Calculated properties

1. rock-salt InP in Fm-3m, S substituting for P, 1 in 16: PBEsol DOS within ~0.4 eV of EF 0.474 states/eV per atom
2. MgLaPt4Al2 in R-3m, neutral La-on-Mg antisite, 32-atom cell: optB88-vdW DOS within ~0.4 eV of EF 0.413 states/eV per atom
3. Ge6C in #12, substitutional antimony on the germanium site (Sb_Ge) (site 5 of 6), site fraction 1/24: HSE06 DOS within ~0.4 eV of EF 0.080 states/eV per atom
4. purple plague (Al2Au), substitutional ruthenium on the gold site (Ru_Au), site fraction 1/8: optB88-vdW DOS within ~0.4 eV of EF 0.350 states/eV per atom
5. Zn3Zr3N in #227, substitutional titanium on the zirconium site (Ti_Zr), site fraction 1/12: r²SCAN DOS within ~0.4 eV of EF 0.619 states/eV per atom
6. delta-Al3Pd2 in #164, substitutional titanium on the palladium site (Ti_Pd), site fraction 1/18: MS-PBEl DOS within ~0.4 eV of EF 0.310 states/eV per atom
7. Pd7Pt3 in #2, substitutional copper on the palladium site (Cu_Pd) (site 1 of 4), site fraction 1/21: optB88-vdW DOS within ~0.4 eV of EF 1.567 states/eV per atom
8. Sc4PSe2S in #10, neutral selenium on the phosphorus site (Se_P), 32-atom supercell: r²SCAN DOS within ~0.4 eV of EF 0.470 states/eV per atom
9. Mo2V in #63: r²SCAN DOS within ~0.4 eV of EF 0.570 states/eV per atom
10. PdPt6Ru in #123, substitutional copper on the palladium site (Cu_Pd), site fraction 1/4: HISS DOS within ~0.4 eV of EF 0.802 states/eV per atom
11. Ga3Mn3PtPd2Ba3 in #8: HSE06 DOS within ~0.4 eV of EF 0.374 states/eV per atom, near-EF spin polarization 17.43 %, highest spin magnetic moment among all atomic sites 4.300 μ_B
12. Ga2Al4N5As in Cm, C substituting for N (site 2 of 5), 1 in 10: HSE06 DOS within ~0.4 eV of EF 0.017 states/eV per atom
13. Fe4Nb5Si4 in #87: HISS DOS within ~0.4 eV of EF 0.401 states/eV per atom
14. Au2Nb in #191, substitutional aluminum on the niobium site (Al_Nb), site fraction 1/9: HSE06 DOS within ~0.4 eV of EF 0.354 states/eV per atom
15. Cr2Co in I4/mmm, neutral Cr vacancy, 27-atom cell: r²SCAN DOS within ~0.4 eV of EF 0.951 states/eV per atom
16. Al4Ba2Si3Ge in #115, neutral vacancy on the silicon sublattice (V_Si) (5-fold site), 30-atom supercell: LDA DOS within ~0.4 eV of EF 0.383 states/eV per atom